First-principles data

[r²SCAN+D3(BJ)-ATM+SOC] La3AuGa3Ge2 (P-62m), (10-10) surface, 18.9 Å film: work function Φ = 2.48 eV